First-principles data

VNb$_{2}$In$_{4}$PO$_{16}$ [Imm2] was studied in hybrid DFT (HSE06), where its V/N equals 13.9 Å³ per atom.
Within DFT (PBEsol), TiTaAl4 [Cmcm] is found to have a V/N of 15.7 Å³ per atom.
Within DFT (LDA), Zn$_{3}$CdMgTe$_{5}$ [Imm2] is found to have a V/N of 30.0 Å³ per atom.
Within DFT (PBEsol), Ni$_{4}$TiZrHfP$_{4}$ [Pm] is found to have a V/N of 13.8 Å³ per atom.
Sn$_{2}$Ga$_{3}$CoLa$_{3}$ [P-62m] was studied in PET-OMat-S (machine-learned potential), where its V/N equals 24.6 Å³ per atom.
Within r²SCAN+rVV10, Nb3CoBi [P21/m] is found to have a V/N of 18.4 Å³ per atom.
InTi$_{2}$Hf [P4/mmm] was studied in PET-OMat-S (machine-learned potential), where its V/N equals 19.3 Å³ per atom.
Within DFT (PBEsol), Al$_{4}$InN$_{5}$ [I4/m] is found to have a V/N of 9.2 Å³ per atom.
Au4InSb [F-43m] was studied in DFT (r2SCAN), where its V/N equals 20.6 Å³ per atom.
Ta3W13 [Amm2] was studied in DFT (PBEsol), where its V/N equals 16.0 Å³ per atom.
BiZn$_{2}$Ti$_{2}$La$_{4}$As$_{3}$O$_{4}$ [Fmm2] was studied in DFT (r2SCAN), where its V/N equals 20.1 Å³ per atom.
Within DFT (PBEsol), IrAsTe [Pca21] is found to have a V/N of 19.6 Å³ per atom.